First-principles data

We ran r²SCAN on cubic strontium iodide (space group Fm-3m) and found that its G is 7 GPa and its modulus of elasticity in tension is 20 GPa.

When tetragonal ZnBeTe2 (space group P-4m2) is calculated with r2SCAN+rVV10, the ΔEf is -0.5 eV per atom.

When orthorhombic Ca2YP (space group Immm) is calculated with r²SCAN, the V/N is 34 Å³ per atom.

When Mn23Be6 (space group R3m) is calculated with r²SCAN, the bulk modulus K is 81 GPa.

When orthorhombic ZrMnGe (space group Pnma) is calculated with r²SCAN, the bulk modulus K is 121 GPa.

When tetragonal Ti5Co2GaC5 (space group P4/mmm) is calculated with r²SCAN, the ΔEf is -0.7 eV per atom.

When orthorhombic VMo2N4 (space group P21212) is calculated with r²SCAN, the total magnetic moment per atom is 0.0 μB/atom.

When cubic CsTlMnCl6 (space group F-43m) (transition: Néel) is calculated with HSE06 fit to orders, the molecular-field Néel point (HSE06 fit to ordered spin states) is 55 K, the θCW (HSE06, fit to magnetic configurations) is -165 K, the magnon band width W_mag (HSE06 fit to spin configurations) is 11 meV and the HSE06 magnon velocity vm by the energy-mapping method is 8.9 km/s.

We ran r2SCAN+rVV10 on a (110)-oriented orthorhombic MgAl2SiN4 surface (space group Pmn21) and found that its surface energy per unit area is 2.3 J/m2.

In experiments on Ca3(BO3)2 (R-3c), the formation enthalpy is -3429.1 kJ/mol (298 K). We ran r²SCAN on rhombohedral calcium orthoborate (space group R-3c) and found that its ΔEf is -3.1 eV per atom.

When tetragonal BeGeSb2 (space group I-42d) is calculated with r2SCAN+rVV10, the V/N is 25 Å³ per atom.

When trigonal Fe7Rh4Ga (space group P-3m1) is calculated with r²SCAN, the V/N is 13 Å³ per atom.

We ran r2SCAN+rVV10 on monoclinic CrRhS3 (space group P21/m) and found that its total magnetic moment per atom is 0.0 μB/atom.

When Ta3VMn8 (space group P3m1) (double counting: fixed, bands: pbesol, kelvin: 600) is calculated with PBEsol+DMFT at 600 K with a fixed double counting, paramagnetic, the energy gap from paramagnetic DMFT is 0.0 eV, the DFT+DMFT mass enhancement factor is 1.79, the γ per formula unit (DMFT) is 105.8 mJ/(mol K²), the largest PM-state long-lived site magnetic moment along one axis calculated with DMFT is 0.97 Bohr magnetons and the largest equal-time local moment ⟨m_z²⟩^(1/2) from dynamical mean-field theory (DMFT) is 2.26 Bohr magnetons.

We ran PBEsol+DMFT at 600 K with a fixed double counting on tetragonal Pd7RhSe8 (space group P-4) (double counting: fixed, bands: pbesol, kelvin: 600) and found that its magnetic-ion contribution to the states at the poorer edge of the DMFT gap (0 if there is no gap or a wide band sets it) is 0.00 %.

When orthorhombic MoGa2B (space group Cmcm) is calculated with r²SCAN, the ΔEf is -0.2 eV per atom.

We ran r²SCAN on triclinic BaGeO2 (space group P-1) and found that its ρ_calc is 5.46 g/cm3, its formation energy ΔEcp relative to the most competing phases is 87 meV atom⁻¹, its E_coh per atom is 5.19 eV per atom and its D(EF) is 0.03 per eV per atom.

We ran r²SCAN on HfAsTe (space group Immm) and found that its V/N is 23 Å³ per atom.

We ran G0W0 from r2SCAN (with r2SCAN's spin-orbit coupling added) on orthorhombic Ga4Al2Te3S3 (space group Cmc21) and found that its theoretical minimum direct band gap (G0W0+SOC) is 2.13 eV and its theoretical Eg,dir − Eg (G0W0+SOC) is 0.09 eV.

We ran r²SCAN on rhombohedral Pd2HfO5 (space group R-3m) and found that its V/N is 12 Å³ per atom.

When orthorhombic YZn2MoO6 (space group Pca21) is calculated with r²SCAN, the V/N is 12 Å³ per atom.

We ran r²SCAN on orthorhombic HfP2S6 (space group Fdd2) and found that its V/N is 28 Å³ per atom.

When cubic Zn3BN3 (space group I-43m) is calculated with r²SCAN, the ΔEf is -0.2 eV per atom.

When TaGe9 (space group Cmmm) is calculated with r²SCAN, the total magnetic moment per atom is 0.0 μB/atom.